First-principles data

formula	symmetry	case	method	remark	result
TiSi2C3	P3m1	-	PBE	doubtful	hole eff. mass (directional harmonic avg.) 0.796 mₑ
RbCuScN2	P-4m2	[100] axis strained uniaxially by +1%	PBE	-	net magnetic moment μ 0.12 Bohr magnetons per atom
InGaN2	P3m1	+2% uniaxial strain along [11-20]	PBE	-	cell volume per atom 14.0 Å³/atom
RbCuMnN2	P-4m2	at 4.5 GPa	LDA	-	theoretical energy gap 0.00 eV
PtCo3Ge2Si2	Pm	[001] axis strained uniaxially by -2%	PBEsol	-	cell volume per atom 12.8 Å³/atom
Tl2CoGaF7	Imma	-	PBE+U	-	cell volume per atom 16.0 Å³/atom
ordered HgTe0.25Se0.75	P-43m	+1% biaxial strain parallel to (001)	PBEsol	-	mass per unit volume 7.939 g/cm^3; average nearest-neighbour interatomic distance 2.693 Å; min. Se–1NN distance 2.679 Å; largest Se–ligand distance in the first coordination shell 2.681 Å; strain perpendicular to the (001) plane -1.549 %
ordered Sn0.5Ge0.1Si0.4	Imm2	-	PBE	-	E_form 0.12 eV/atom
Cu3Au-type PdAu3	-	-	EAM (force field)	-	longitudinal wave speed c_L in a polycrystal 3.517 km s⁻¹; transverse acoustic velocity v_T in polycrystalline form 1.379 km s⁻¹; Debye characteristic temperature from elastic data 183.1 K
HfMo2SnO8	P-4m2	-	MACE-MPA-0 (machine-learned potential)	-	elastic stiffness coefficient c44 33.53 GPa
Cu2PbZrSe4	Pm	-	PBE	-	theoretical energy gap 0.17 eV
ZrHf2SSe5	P3m1	ε = +1% along [0001], all other strain components zero	rVV10	-	theoretical smallest direct gap 1.084 eV